DFT results

With GFN1-xTB (tight binding), we obtain for zinc-blende SiSn an energy relative to the P3m1 phase of -10.81 meV/atom.